1. Si(110) covered by Sn2S3(101): r2SCAN+rVV10 with HSE06 band edges VBO (Sn2S3 − Si) -0.484 eV, CBO (Sn2S3 − Si) -0.376 eV
2. SnSe2(0001) covered by ZnSe(111)A: r2SCAN+rVV10 with HSE06 band edges VBO (ZnSe − SnSe2) 0.650 eV, CBO (ZnSe − SnSe2) 1.72 eV
3. CdCN2(01-12) covered by SrO(100): r2SCAN+rVV10 with HSE06 band edges VBO (SrO − CdCN2) -0.298 eV, CBO (SrO − CdCN2) 0.880 eV
4. hexagonal CdSe(11-20) covered by CaMoO4(001): r2SCAN+rVV10 with HSE06 band edges VBO (CaMoO4 − CdSe) -2.70 eV, CBO (CaMoO4 − CdSe) 0.663 eV
5. InGaO3(11-20) covered by AgGaSe2(101): r2SCAN+rVV10 with HSE06 band edges VBO (AgGaSe2 − InGaO3) 2.34 eV, CBO (AgGaSe2 − InGaO3) 0.429 eV
6. hexagonal CdS(11-20) covered by P2O5(100): r2SCAN+rVV10 with HSE06 band edges VBO (P2O5 − CdS) -4.40 eV, CBO (P2O5 − CdS) 1.02 eV
7. Ia-3 Tm2O3(110) on R-3c InF3(10-14): r2SCAN+rVV10 with HSE06 band edges (remark: 4f levels left out) VBO (Tm2O3 − InF3) 2.60 eV, CBO (Tm2O3 − InF3) 1.80 eV
8. P4mm PbTiO3(100) on I4/mmm KrF2(101): r2SCAN+rVV10 with HSE06 band edges VBO (PbTiO3 − KrF2) 1.30 eV, CBO (PbTiO3 − KrF2) -0.486 eV
9. WSe2(0001) covered by CdCl2(0001), fit 2: r2SCAN+rVV10 with HSE06 band edges VBO (CdCl2 − WSe2) -3.71 eV, CBO (CdCl2 − WSe2) -0.265 eV
10. InAs(110) covered by RbDyS2(10-14): r2SCAN+rVV10 with HSE06 band edges (remark: 4f levels left out) VBO (RbDyS2 − InAs) -1.18 eV, CBO (RbDyS2 − InAs) 1.67 eV
11. InSe(0001) (P63/mmc) covered by Mg3NF3(100): r2SCAN+rVV10 with HSE06 band edges VBO (Mg3NF3 − InSe) -0.383 eV, CBO (Mg3NF3 − InSe) 3.98 eV
12. RbLaSe2(10-14) covered by ScPdSb(110): r2SCAN+rVV10 with HSE06 band edges VBO (ScPdSb − RbLaSe2) 2.09 eV, CBO (ScPdSb − RbLaSe2) -0.377 eV
13. triclinic HfZrO4(001) [baddeleyite (001)] covered by SrMnO3(100): r2SCAN+rVV10 with HSE06 band edges VBO (SrMnO3 − HfZrO4) 1.74 eV, CBO (SrMnO3 − HfZrO4) -1.68 eV
14. Ba2CaWO6(112) covered by AlAs(110), fit 3: r2SCAN+rVV10 with HSE06 band edges VBO (AlAs − Ba2CaWO6) 3.22 eV, CBO (AlAs − Ba2CaWO6) 0.956 eV
15. Cmcm Sr2Ta2O7(010) on Fd-3m Ge(110): r2SCAN+rVV10 with HSE06 band edges VBO (Sr2Ta2O7 − Ge) -4.23 eV, CBO (Sr2Ta2O7 − Ge) -0.545 eV
16. InP(110) covered by Bi2Al4O9(100): r2SCAN+rVV10 with HSE06 band edges VBO (Bi2Al4O9 − InP) -1.39 eV, CBO (Bi2Al4O9 − InP) 1.09 eV
17. hexagonal MoS2(0001) covered by Tl2BeF4(001): r2SCAN+rVV10 with HSE06 band edges VBO (Tl2BeF4 − MoS2) -1.19 eV, CBO (Tl2BeF4 − MoS2) 2.43 eV
18. TiS3(001) covered by Nb2O5(100): r2SCAN+rVV10 with HSE06 band edges VBO (Nb2O5 − TiS3) -2.19 eV, CBO (Nb2O5 − TiS3) 0.831 eV
19. Tm2O2S(0001) covered by ScN(100): r2SCAN+rVV10 with HSE06 band edges (remark: 4f levels left out) VBO (ScN − Tm2O2S) 1.51 eV, CBO (ScN − Tm2O2S) -1.70 eV
20. Sb2Te3(0001) covered by hexagonal CdS(0001)A: r2SCAN+rVV10 with HSE06 band edges VBO (CdS − Sb2Te3) -1.51 eV, CBO (CdS − Sb2Te3) 0.472 eV
21. CuGaSe2(101) covered by orthorhombic perovskite BaTiO3(010), fit 2: r2SCAN+rVV10 with HSE06 band edges VBO (BaTiO3 − CuGaSe2) -2.65 eV, CBO (BaTiO3 − CuGaSe2) -0.496 eV
22. Si3Ge(112) [diamond structure (110)] covered by InAs(110): r2SCAN+rVV10 with HSE06 band edges VBO (InAs − Si3Ge) -0.537 eV, CBO (InAs − Si3Ge) -1.07 eV
23. cubic SrZrO3(100) covered by ZnIn2Se4(100): r2SCAN+rVV10 with HSE06 band edges VBO (ZnIn2Se4 − SrZrO3) -0.760 eV, CBO (ZnIn2Se4 − SrZrO3) -3.79 eV
24. C2/m Gd3BiO3(100) on Pm-3m KMgF3(100): r2SCAN+rVV10 with HSE06 band edges (remark: 4f levels left out) VBO (Gd3BiO3 − KMgF3) 7.86 eV, CBO (Gd3BiO3 − KMgF3) -1.31 eV
25. Fd-3m Ag2MoO4(111) on Cccm SrGa2Te4(110), fit 2: r2SCAN+rVV10 with HSE06 band edges VBO (Ag2MoO4 − SrGa2Te4) -0.757 eV, CBO (Ag2MoO4 − SrGa2Te4) 1.89 eV
26. Ag2BaSnSe4(001) covered by TeO2(100): r2SCAN+rVV10 with HSE06 band edges VBO (TeO2 − Ag2BaSnSe4) -2.69 eV, CBO (TeO2 − Ag2BaSnSe4) 0.563 eV
27. GaAs(100) covered by AgAlS2(101), fit 2: r2SCAN+rVV10 with HSE06 band edges VBO (AgAlS2 − GaAs) -1.10 eV, CBO (AgAlS2 − GaAs) 0.788 eV
28. monoclinic BiVO4(010) covered by InPO4(011): r2SCAN+rVV10 with HSE06 band edges VBO (InPO4 − BiVO4) -1.00 eV, CBO (InPO4 − BiVO4) 0.387 eV
29. SiC2N4(111) covered by Ba2PCl(01-12), fit 3: r2SCAN+rVV10 with HSE06 band edges VBO (Ba2PCl − SiC2N4) 3.12 eV, CBO (Ba2PCl − SiC2N4) -0.631 eV
30. GaAs(111)A covered by MgBr2(0001), fit 2: r2SCAN+rVV10 with HSE06 band edges VBO (MgBr2 − GaAs) -3.87 eV, CBO (MgBr2 − GaAs) 0.285 eV
31. cubic ZrO2(110) covered by BiTaO4(010): r2SCAN+rVV10 with HSE06 band edges VBO (BiTaO4 − ZrO2) 0.207 eV, CBO (BiTaO4 − ZrO2) -0.575 eV
32. Fm-3m CaS(100) on P63/mmc MoS2(0001): r2SCAN+rVV10 with HSE06 band edges VBO (CaS − MoS2) 0.196 eV, CBO (CaS − MoS2) 2.15 eV